DFT results

Q: What does PBEsol give for substitutional Hf (Ir site) at the 1/2⟨110⟩ dislocation of 60° character in cubic Ir [Fm3̄m, No. 225] (1/2⟨110⟩(111) slip system, dislocation line along ⟨110⟩, one defect every 8.1 Å along the dislocation)?
A: The lowest-energy site to core center distance is 3.6 Å.